First-principles data

Task: estimate the r2SCAN result for As on Zn's site in zinc-blende ZnSe (F-43m).
Answer: number of unpaired electrons in the +2 charge state 1, number of unpaired electrons in the +1 charge state 0.0, number of unpaired electrons in the 0 charge state 1, number of unpaired electrons in the -1 charge state 0.0, on-site magnetic moment of As in the +2 charge state, integrated over the PAW sphere 0.07 μ_B and on-site magnetic moment of As in the 0 charge state, integrated over the PAW sphere 0.35 μ_B